{"formula": "β-Si3N4(0001) surface with 6.0 NH2 and 6.0 NH groups per nm²", "case": "C atom (in C2H9N2Si; bonded to 3 H and N; one of 2 alike) of the adsorbed product of the step N-SiH(NMe2)2* + NH3 → N-SiH(NH2)(NMe2)* + HNMe2 (earlier: SiH(NMe2)3 binds at N-H and loses NMe2 as HNMe2), coverage 0.67 per nm²", "xc": "PBEsol ΔSCF on r²SCAN+rVV10 geometries", "remark": "not checked against measurements; the product may have lower forms", "C 1s core-electron binding energy shift (ΔCEBE) from C attached to 3 H and one N in gaseous (Me2N)3SiH [eV]": -1.17}
{"formula": "hydroxylated monoclinic HfO2(-111), with 2.3 terminal OH and 2.3 bridging OH per nm²", "case": "C atom (bonded to 3 H and Al, and to Hf of the surface) of intact adsorbed AlMe2(OiPr), coverage 0.76 per nm²", "xc": "PBEsol ΔSCF on r²SCAN+rVV10 geometries", "remark": "not checked against measurements", "C 1s CLS (reference: C bonded to 3 H and Al in AlMe2(OiPr) gas) [eV]": -1.52}
{"formula": "non-crystalline SiO2 carrying 4.1 OH per nm² of surface", "case": "C atom (in a molecule with no bond to the surface; bonded to 2 H, N and C) of intact adsorbed (3-aminopropyl)triethoxysilane, coverage 0.69 per nm²", "xc": "PBEsol ΔSCF on r²SCAN+rVV10 geometries", "remark": "not checked against measurements; one small patch, and a learned potential made the glass; the surface is metastable, as it has a lower form", "core-level C 1s binding-energy shift (relative to C bonded to 2 H, N and C in gaseous APTES) [eV]": 0.39}
{"formula": "clean Mo(110)", "case": "C atom (bonded to H, 2 C and Hf; one of 10 alike) of intact adsorbed HfCp2Cl2, coverage 0.89 per nm²", "xc": "PBEsol ΔSCF on r²SCAN+rVV10 geometries", "remark": "not checked against measurements; at best metastable, as a reacted form is lower; a charge-transfer final state, so the main line may lie higher", "core-level C 1s binding-energy shift (relative to C bonded to H, 2 C and Hf in gaseous HfCp2Cl2, after adding the adsorbate-free surface's work function) [eV]": -0.74}
{"formula": "clean Ir(111)", "case": "C atom (bonded to 2 H and O, and to Ir of the surface) of intact adsorbed HCHO, coverage 0.98 per nm²", "xc": "RPBE ΔSCF on r²SCAN+rVV10 geometries", "remark": "not checked against measurements; at best metastable, as a reacted form is lower", "C 1s core-level shift with respect to gaseous HCHO (its C bound to 2 H and O) after addition of the adsorbate-free surface work function [eV]": -4.72}
{"formula": "bare Si(100), with buckled dimers (p(2×2))", "case": "C atom (bonded to H and 2 C, and to Si of the surface; one of 2 alike) of intact adsorbed aniline, coverage 0.85 per nm²", "xc": "HSE06 ΔSCF on r²SCAN+rVV10 geometries", "remark": "not checked against measurements", "core-level C 1s binding-energy shift (relative to C bonded to H and 2 C in gaseous aniline, 1.39 and 1.39 Å from its heavy neighbours) [eV]": -0.36}
{"formula": "clean Pt(111)", "case": "C atom (in C5H5; bonded to H and 2 C, and to Pt of the surface; one of 5 alike) of the adsorbed product of the step RuCp2 → Ru(C5H5)* + C5H5*, coverage 0.94 per nm²", "xc": "RPBE ΔSCF on r²SCAN+rVV10 geometries", "remark": "not checked against measurements; the program warned about the relaxation's electronic state; the product may have lower forms", "vacuum-referenced C 1s binding-energy shift (work function of the adsorbate-free surface added) vs. C bonded to H, 2 C and Ru in gas-phase bis(cyclopentadienyl)ruthenium [eV]": -0.13}
{"formula": "pristine (001) facet of C54-type TiSi2", "case": "C atom (in C8H24N4Ta; bonded to 3 H and N; one of 7 alike) of reacted Ta(NMe2)5 (split into C8H24N4Ta (on Si and Ti) and C2H6N (on Ti)), coverage 0.64 per nm²", "xc": "RPBE ΔSCF on r²SCAN+rVV10 geometries", "remark": "not checked against measurements; the thin slab distorts; the surface is metastable, as it has a lower form; other products may be lower", "C 1s BE shift (adsorbate-free surface WF added, ref. C bonded to 3 H and N in PDMAT gas) [eV]": -1.63}
{"formula": "Si0.5Ge0.5(100) with all dimers as OH–Si–Ge–H, alternating in orientation along the row", "case": "C atom (in C6H18HfN3; bonded to 3 H and N; one of 6 alike) of the adsorbed product of the step O-H* + Hf(NMe2)4 → O-Hf(NMe2)3* + HNMe2, coverage 0.82 per nm²", "xc": "r²SCAN ΔSCF on r²SCAN+rVV10 geometries", "remark": "not checked against measurements; one random arrangement of the alloy; the product may have lower forms", "C 1s CLS vs. the C site with one N and 3 H as bonded neighbours in gas-phase TDMAHf [eV]": -0.65, "carbon 1s chemical shift (initial-state part, relative to carbon bonded to 3 H and N in TDMAH vapour) [eV]": 0.20, "final-state relaxation part of the C 1s chemical shift relative to C bonded to 3 H and one N in an isolated Hf(NMe2)4 molecule [eV]": -0.85}
{"formula": "non-crystalline InGaZnO4 carrying 6.9 OH per nm² of surface", "case": "C atom (in CH3O; bonded to 3 H and O) of reacted MeOH (split into CH3O (on Ga) and H (on O)), coverage 0.86 per nm²", "xc": "HSE06 ΔSCF on r²SCAN+rVV10 geometries", "remark": "not checked against measurements; one small patch, and a learned potential made the glass; the surface is metastable, as it has a lower form; other products may be lower", "C 1s CLS (reference: C bonded to 3 H and O in gas-phase MeOH) [eV]": -1.45}
{"formula": "clean (101) face of TiO2 in the anatase structure", "case": "C atom (in C5HF6O2; bonded to O and 2 C; one of 2 alike) of reacted hexafluoroacetylacetone (enol) (split into C5HF6O2 (on Ti) and H (on O)), coverage 0.86 per nm²", "xc": "PBEsol ΔSCF on r²SCAN+rVV10 geometries", "remark": "not checked against measurements; other products may be lower; less sure, as electrons probably drifted into a level that the hole pulls down", "XPS chemical shift of C 1s referenced to C bound to O and 2 C in gaseous Hhfac, with bond lengths to heavy atoms of 1.31, 1.36 and 1.52 Å [eV]": -1.49}
{"formula": "Ru(0001) surface with a 1/4 ML p(2×2) oxygen adlayer in hcp hollow sites", "case": "C atom (bonded to 3 H and C; one of 2 alike) of intact adsorbed AlMe2(OiPr), coverage 0.99 per nm²", "xc": "r²SCAN ΔSCF on r²SCAN+rVV10 geometries", "remark": "not checked against measurements", "core-level C 1s binding-energy shift (relative to C bonded to 3 H and C in gaseous AlMe2(OiPr), after adding the adsorbate-free surface's work function) [eV]": -0.97, "initial-state part of the C 1s shift (relative to C bonded to 3 H and C in gaseous AlMe2(OiPr), after adding the adsorbate-free surface's work function) [eV]": 0.65, "final-state (screening) part of the C 1s shift (relative to C bonded to 3 H and C in gaseous AlMe2(OiPr), after adding the adsorbate-free surface's work function) [eV]": -1.62}
{"formula": "bare NiAl(110)", "case": "C atom (bonded to 2 H and 2 C) of intact adsorbed CpH, coverage 1.08 per nm²", "xc": "r²SCAN ΔSCF on r²SCAN+rVV10 geometries", "remark": "not checked against measurements", "core-level C 1s binding-energy shift (relative to C bonded to 2 H and 2 C in gaseous CpH, after adding the adsorbate-free surface's work function) [eV]": -1.23, "initial-state part of the C 1s shift (relative to C bonded to 2 H and 2 C in gaseous CpH, after adding the adsorbate-free surface's work function) [eV]": 1.50, "final-state (screening) part of the C 1s shift (relative to C bonded to 2 H and 2 C in gaseous CpH, after adding the adsorbate-free surface's work function) [eV]": -2.73}
{"formula": "bare TiN(100)", "case": "C atom (in C6H18HfN3; bonded to 3 H and N; one of 6 alike) of the adsorbed product of the step Hf(NMe2)4 → Hf(NMe2)3* + NMe2*, coverage 0.86 per nm²", "xc": "PBEsol ΔSCF on r²SCAN+rVV10 geometries", "remark": "not checked against measurements; the program warned about the relaxation's electronic state; the product may have lower forms; the hole is probably overscreened in this small cell", "work-function-corrected C 1s BE shift (adsorbate-free surface Φ added) relative to C bonded to 3 H and N in gas-phase TDMAHf [eV]": -1.55}
{"formula": "clean (010) face of orthorhombic NiSi (Pnma, shortest axis b)", "case": "C atom (bonded to 3 H and Al) of intact adsorbed AlMe3, coverage 0.89 per nm²", "xc": "PBEsol ΔSCF on r²SCAN+rVV10 geometries", "remark": "not checked against measurements; the thin slab distorts; the surface is metastable, as it has a lower form; at best metastable, as a reacted form is lower", "ΔEB(C 1s) relative to C bound to 3 H and Al in gaseous Me3Al, after adding the work function Φ of the adsorbate-free surface [eV]": -1.31}
{"formula": "hydroxylated α-Al2O3(0001), with 15.3 bridging OH per nm²", "case": "C atom (in C8H11O2Si; bonded to 2 C and Si) of the adsorbed product of the step O-H* + SiPh(OMe)3 → O-SiPh(OMe)2* + MeOH, coverage 0.73 per nm²", "xc": "HSE06 ΔSCF on r²SCAN+rVV10 geometries", "remark": "not checked against measurements; the product may have lower forms", "core-level C 1s binding-energy shift (relative to C bonded to 2 C and Si in gaseous SiPh(OMe)3) [eV]": -0.81}
{"formula": "clean Rh(111)", "case": "C atom (bonded to 3 H and C) of intact adsorbed EtCOOH, coverage 1.01 per nm²", "xc": "PBEsol ΔSCF on r²SCAN+rVV10 geometries", "remark": "not checked against measurements; the hole is probably overscreened in this small cell; a charge-transfer final state, so the main line may lie higher", "C 1s core-level shift vs. C bonded to 3 H and C in gaseous propanoic acid (adsorbate-free surface work function added) [eV]": -0.26}
{"formula": "4H-SiC(0001), with one OH on each top Si atom", "case": "C atom (in C5H9N2, which has no bond to the surface; bonded to H and 2 N) of reacted 1,3-dimethylimidazol-2-ylidene (turned into C5H9N2 (with H from the slab, with no bond to the surface)), coverage 1.02 per nm²", "xc": "HSE06 ΔSCF on r²SCAN+rVV10 geometries", "remark": "not checked against measurements; an idealized termination; other products may be lower", "core-level C 1s binding-energy shift (relative to C bonded to 2 N in gaseous IMe) [eV]": 2.54}
{"formula": "clean W(110)", "case": "C atom (in C8H10O2Ru; bonded to 2 H, C and Ru; one of 2 alike) of reacted tricarbonyl(2,3-dimethylbutadiene)ruthenium (split into C8H10O2Ru (on W) and CO (on W)), coverage 0.88 per nm²", "xc": "PBEsol ΔSCF on r²SCAN+rVV10 geometries", "remark": "not checked against measurements; other products may be lower; a charge-transfer final state, so the main line may lie higher", "core-level C 1s binding-energy shift (relative to C bonded to 2 H, C and Ru in gaseous Ru(dmbd)(CO)3, after adding the adsorbate-free surface's work function) [eV]": -1.20}
{"formula": "C", "sg": "Fd-3m", "case": "interstitial H next to interstitial H, charge 0, atom: C with 1 H at 1.02 Å and 3 C at 1.50 Å, 1.0 Å from the defect", "xc": "r²SCAN ΔSCF", "remark": "such values missed their lab check; it made C-H's shift too negative", "C 1s BE shift vs. pristine crystal [eV]": -1.41}
{"formula": "AlN(0001) with 0.75 ML NH2 and 0.25 ML NH3 together capping every top Al atom", "case": "C atom (in C4HF5; bonded to 2 F and C, and to N of the surface) of reacted hexafluorobutadiene (split into C4HF5 (with H from the slab, on N) and F (with no bond to the surface)), coverage 1.00 per nm²", "xc": "HSE06 ΔSCF on r²SCAN+rVV10 geometries", "remark": "not checked against measurements; the slab has an unscreened polarization field; other products may be lower", "C 1s XPS chemical shift referenced to the C atom bonded to C and 2 F in the free C4F6 molecule [eV]": -2.18}
{"formula": "nitrided SiO2 layer on (11-20)-oriented 4H-SiC", "case": "C atom (bonded to 1 H at 1.08 Å and 3 Si at 1.86 to 1.87 Å; bonded to the added H; 3.9 Å into the 4H-SiC from the interface) at a Si vacancy with added 4 H (charge 0; 1.9 Å into the 4H-SiC from the interface) in a stack", "xc": "PBEsol ΔSCF on HSE06 geometries", "remark": "atoms' shifts narrowly missed their lab check; one small model of the interface", "C 1s binding energy shift with respect to the same atom without the defect [eV]": -0.03, "initial-state term of ΔEB(C 1s) relative to the same atom in the defect-free model [eV]": -0.26, "C 1s chemical shift due to final-state effects, relative to the same atom in the defect-free system [eV]": 0.23}
{"formula": "clean Al(111)", "case": "C atom (in C3H9Si; bonded to 3 H and Si; one of 3 alike) of the adsorbed product of the step SiMe3(NMe2) → SiMe3* + NMe2*, coverage 0.91 per nm²", "xc": "RPBE ΔSCF on r²SCAN+rVV10 geometries", "remark": "not checked against measurements; the product may have lower forms", "C 1s core-electron binding energy shift (ΔCEBE) from C with 3 H and one Si as bonded neighbours in an isolated DMATMS molecule, adsorbate-free work function added [eV]": -1.78}
{"formula": "bare RuAl (110) substrate", "case": "C atom (in C8H24N4Ta; bonded to 3 H and N; one of 8 alike) of reacted Ta(NMe2)5 (split into C8H24N4Ta (on Al and Ru), C2H5N (on Al and Ru) and H (on Ru)), coverage 1.00 per nm²", "xc": "RPBE ΔSCF on r²SCAN+rVV10 geometries", "remark": "not checked against measurements; other products may be lower", "C 1s BE shift (adsorbate-free surface WF added, ref. C bonded to 3 H and N in PDMAT gas) [eV]": -0.53}
{"formula": "pristine β-Ga2O3(010)", "case": "C atom (in C3H9Si; bonded to 3 H and Si; one of 3 alike) of the adsorbed product of the step SiMe3(NMe2) → SiMe3* + NMe2*, coverage 0.73 per nm²", "xc": "r²SCAN ΔSCF on r²SCAN+rVV10 geometries", "remark": "not checked against measurements; the surface is metastable, as it has a lower form; the product may have lower forms", "C 1s core-level shift (CLS) from the C site with 3 H and one Si as nearest neighbors in an isolated DMATMS molecule [eV]": 0.22, "initial-state shift ΔE_init(C 1s) relative to C bonded to 3 H and Si in a free Me3SiNMe2 molecule [eV]": 1.43, "core-hole screening contribution to the C 1s BE shift with respect to C bonded to 3 H and one Si in the free Me3SiNMe2 molecule [eV]": -1.21}